formula & case & functional & remark & ΔE_rxn for the ligand-uptake step [eV] \\
\hline
(101̄0) facet of LaCl₃ & reaction La(hfac)* + Cl* + Hhfac(g) → La(hfac)2* + HCl(g) at a top La atom (originally bonded to 8 Cl), 1.96 nm² cell & rev-vdW-DF2//r²SCAN+rVV10 & not checked against measurements & -0.15 \\
bare amorphous HfO2 & reaction Hf(CH3COO)3* + CH3COOH(g) → Hf(CH3COO)4* + H* (on O) at a top Hf atom (originally bonded to 5 O), 1.19 nm² cell & rev-vdW-DF2//r²SCAN+rVV10 & not checked against measurements; a state may be metastable; crowded by its periodic images; one patch of a glass that a learned potential made & -1.13 \\
5-coordinated surface site of ScF₃ (100) & reaction Sc* + F* + H(Me2amd)(g) → Sc(Me2amd)* + HF(g) (Me2amd = N,N'-dimethylacetamidinate) at a top Sc atom (originally bonded to 5 F), 1.62 nm² cell & RPBE//r²SCAN+rVV10 & not checked against measurements & 0.69 \\
fluorinated α-Al₂O₃(0001) with 10.2 F/nm² & reaction Al(CH3)2* + F* + CH4(g) → Al(CH3)3* + HF(g) at a top Al atom (originally bonded to 3 F and 3 O), in a rebuilt form of the surface, 1.37 nm² cell & rev-vdW-DF2//r²SCAN+rVV10 & not checked against measurements; a state may be metastable; the starting site has a lower form; the surface has many rebuilt forms, and lower ones may exist & 2.11 \\
(110) facet of NiF₂ & reaction NiCl* + F* + HCl(g) → NiCl2* + HF(g) at a top Ni atom (originally bonded to 5 F), 1.20 nm² cell & r²SCAN+rVV10 & not checked against measurements; a state may be metastable & -0.06 \\
bare β-Ga2O3(010) & reaction Ga(tfac)2* + Htfac(g) → Ga(tfac)3* + H* (on O) (tfac = trifluoroacetylacetonate) at a top Ga atom (originally bonded to 3 O), 1.37 nm² cell & rev-vdW-DF2//r²SCAN+rVV10 & not checked against measurements; a state may be metastable; crowded by its periodic images; the surface is metastable, as it has a lower form & -1.73 \\
SiO₂(101) (α-cristobalite) with 4.9 F nm⁻² & reaction Si* + F* + SiCl4(g) → SiCl* + SiFCl3(g) at a top Si atom (originally bonded to 3 O and 1 F), 1.63 nm² cell & RPBE//r²SCAN+rVV10 & not checked against measurements & 0.06 \\
(011̄2) facet of InF₃ & reaction In* + F* + SiI4(g) → InI* + SiFI3(g) at a top In atom (originally bonded to 6 F), 1.17 nm² cell & rev-vdW-DF2//r²SCAN+rVV10 & not checked against measurements & -1.15 \\
clean (1̄11)-oriented slab of monoclinic ZrO₂ & reaction Zr(OCH3)* + CH3OH(g) → Zr(OCH3)2* + H* (on O) at a top Zr atom (originally bonded to 6 O), 1.33 nm² cell & r²SCAN+rVV10 & not checked against measurements & -1.52 \\
bare wurtzite ZnO(10-10) & reaction ZnCl2* + TMEDA(g) → ZnCl2(TMEDA)* (TMEDA = tetramethylethylenediamine) at a top Zn atom (originally bonded to 3 O), 1.34 nm² cell & RPBE//r²SCAN+rVV10 & not checked against measurements; a state may be metastable & -0.13 \\
α-AlF₃(112̄0) surface & reaction Al* + NH3(g) → Al(NH3)* at a top Al atom (originally bonded to 5 F), 1.39 nm² cell & ωB97M-V//r²SCAN+rVV10 & not checked against measurements & -2.16 \\
ZrF₄ (β polymorph), (100) surface & reaction Zr* + F* + Hdmae(g) → Zr(dmae)* + HF(g) (dmae = 2-dimethylaminoethoxide) at a top Zr atom (originally bonded to 6 F), 1.54 nm² cell & r²SCAN+rVV10 & not checked against measurements & -1.12 \\